Computed values

| Compound | Symmetry | Functional | Real part of the dielectric constant at a wavelength of 633 nm | Absorptive part ε_2 of the complex permittivity for 633 nm light |
|---|---|---|---|---|
| Zr₁₀Ge₇ | P3̄1m | r2SCAN meta-GGA | 5.0 | 17 |